Computed values

SrF₂ (space group Fm3̄m), cleavage along the (110) plane, fluorite-type structure, cut between atomic planes 2.05 Å apart, with Sr and F outermost on both sides
functional: r2SCAN
remark: on a k-mesh that may miss the band edges
calculated band gap at large rigid separation: 5.82 eV

I-substituted H:Si(100)-(2×1) (1.7 I/nm² replacing H, originally one H per dimer atom), recoil ejection of SiI from the surface, kick along the outward normal to the group SiI as a whole, which has 3 Si-Si bonds to the surface and whose Si lies 2.28 Å below the highest atom, 1.18 nm² cell at 0 K
functional: r2SCAN
mean d_Si-Si to the surface prior to the kick: 2.37 Å
Si-I bond distance internal to the group, pre-kick: 2.48 Å
initial net Bader charge of the group: -0.19 e

MgO (space group Fm-3m), Sc on Mg's site next to interstitial H, charge +1, spin 1/2, about C3v symmetry, nucleus: O with 1 H at 1.98 Å, 5 Mg at 2.08 to 2.23 Å and 1 Sc at 2.13 Å, 1.98 Å from the atom with the most spin, mean of 3 alike
functional: HSE06
remark: this charge is never the stable one
principal component of A(¹⁷O) with the smallest absolute value: -39.2 MHz
intermediate-magnitude principal value of the ¹⁷O hyperfine tensor: -39.4 MHz
largest-magnitude principal value of the ¹⁷O hyperfine tensor: -89.4 MHz
core correction A1c to the ¹⁷O Fermi-contact hyperfine coupling: 13.3 MHz

H adsorbed on free-standing single-layer WSi₂N₄
functional: HSE06
remark: such sites, shapes and spins missed their lab check
Bader net charge on hydrogen in charge state 0: -0.69 e
total spin magnetization for charge state -1: 0.0 μ_B
shortest H–Si bond length, charge state -1: 1.48 Å
Bader net charge on hydrogen in charge state -1: -0.70 e